According to r2SCAN meta-GGA, LaNiGa2 in Cmcm has a formation energy of -0.66 eV per atom.
At the r2SCAN meta-GGA level, Be2Si5N8 in Pmn21 shows a formation energy of -1.26 eV per atom.
At the HSE06 hybrid DFT level, AgAlAs₂Na₂ in Ibam shows a formation energy of -0.52 eV per atom.
According to r2SCAN meta-GGA, Cd2ZnInGaAs2Se2S in Cm has a formation energy of -0.62 eV per atom.
At the r2SCAN meta-GGA level, beta-silver aluminate shows a formation energy of -2.10 eV per atom.
According to HSE06 hybrid DFT, KMo₂O₄ in P1̄ has a formation energy of -1.91 eV per atom.
According to r2SCAN meta-GGA, Ba₃O₁₂Ta₄ in Im3̄m has a formation energy of -3.21 eV per atom.
At the r2SCAN meta-GGA level, holmium dodecaboride in Fm3̄m shows a formation energy of -0.28 eV per atom.
At the r2SCAN meta-GGA level, antiperovskite InNSc₃ in Pm3̄m shows a formation energy of -1.26 eV per atom.
According to HSE06 hybrid DFT, As₃PSn₃ in I2₁3 has a formation energy of -0.02 eV per atom.
At the r2SCAN+U level, CmTiMoO₆ in Pna2₁ shows a formation energy of -2.94 eV per atom.
According to r2SCAN meta-GGA, Cd₃HgK₂Te₅ in P1̄ has a formation energy of -0.70 eV per atom.
At the HSE06 hybrid DFT level, ordered Sn₀.₅Si₀.₅ in F4̄3m shows a formation energy of 0.15 eV per atom.
According to r2SCAN+rVV10, BiAl2Sn3P2S12Br in P1 has a formation energy of -0.59 eV per atom.
At the r2SCAN meta-GGA level, BiSe₄Y₂ in Imma shows a formation energy of -1.53 eV per atom.
At the r2SCAN+U level, FeMg₄O₅ in P2₁/m shows a formation energy of -2.66 eV per atom.
According to r2SCAN+rVV10, PdSeS in Pca21 has a formation energy of -0.32 eV per atom.
According to r2SCAN+rVV10, GaPSe₄ in P4̄2c has a formation energy of -0.33 eV per atom.
According to vdW-DF3-opt2, MgBeC in R3m has a formation energy of 0.06 eV per atom.
According to HSE06 hybrid DFT, CaNa₄P₁₄ in R3̄ has a formation energy of -0.36 eV per atom.
According to HSE06 hybrid DFT, CuH₄Li₃ in I4̄2m has a formation energy of -0.32 eV per atom.
According to r2SCAN meta-GGA, BaCa3Sc2Ta2O12 in Pn-3 has a formation energy of -3.48 eV per atom.
At the r2SCAN meta-GGA level, hexagonal close-packed rhenium shows a formation energy of 0.00 eV per atom.
At the HSE06 hybrid DFT level, PSY in Pnma shows a formation energy of -1.76 eV per atom.